Simulation summary

We ran r²SCAN on HfTiIr2 [P4/mmm] and found that its elastic stiffness constant C11 is 320 GPa, its elastic stiffness constant C12 is 191 GPa, its elastic stiffness constant C13 is 174 GPa, its elastic stiffness constant C33 is 364 GPa, its elastic stiffness constant C44 is 74.7 GPa and its elastic stiffness constant C66 is 113 GPa.
When Li₄CrSbPo₂O₁₂ [P1] is calculated with r²SCAN, the mean atomic volume is 11.2 A^3/atom.